{"formula": "LuScNiGa", "sg": "I4/mmm", "xc": "r²SCAN", "density of states within about 0.4 eV of the Fermi level [states/eV per atom]": 0.550, "energy of mixing from Sc2NiGa and Lu2NiGa in the P4/mmm structure [meV/atom]": 11.72}
{"formula": "γ2-Mn5Al8", "sg": "R3m", "case": "W substituting for Mn (next to 7 Al and 5 Mn), 1 in 10", "xc": "HISS", "density of states within about 0.4 eV of the Fermi level [states/eV per atom]": 0.333, "spin polarisation near the Fermi level [%]": -14.79, "net spin moment of the cell [μB]": 30.68, "largest spin moment on one atom [μB]": 3.891}
{"formula": "AlGa5N5P", "sg": "P1", "xc": "HSE06", "onset of strong absorption (10 per μm) [eV]": 4.554, "reflectance at 589 nm [%]": 17.18, "refractive index at 589 nm": 2.416, "extinction coefficient at 589 nm": 0.000, "refractive index at 193 nm": 2.978, "extinction coefficient at 193 nm": 1.102}
{"formula": "Sr2TaN3", "sg": "C2/c", "case": "Se dopant on a N site (site 1 of 4), substituted fraction x = 1/12", "xc": "DD-RSH-CAM", "calculated widest gap near the Fermi level [eV]": 2.181, "calculated gap between filled and empty levels [eV]": 1.117, "net spin moment of the cell [μB]": 1, "largest spin moment on one atom [μB]": 0.270}
{"formula": "Hf4SnS7Se3", "sg": "P3m1", "case": "Zr dopant on a Hf site (site 3 of 4), substituted fraction x = 1/12", "xc": "rVV10", "substitution energy [eV]": -0.04}
{"formula": "K2NaSbO4(100) slab", "sg": "I-4", "case": "12.2 Å thick film", "xc": "GGA-PBEsol", "ionization potential [eV]": 6.05}
{"formula": "AgCrTe2(11-20) slab", "sg": "R-3m", "case": "3.9 Å thick film", "xc": "r2SCAN+rVV10", "remark": "doubtful", "density of states within about 0.2 eV of the Fermi level [states/eV per atom]": 0.327}
{"formula": "Nb2Mo2S3Se5", "sg": "Cm", "case": "As dopant on a Se site (site 1 of 5), substituted fraction x = 1/15", "xc": "r2SCAN+rVV10", "density of states within about 0.4 eV of the Fermi level [states/eV per atom]": 0.432}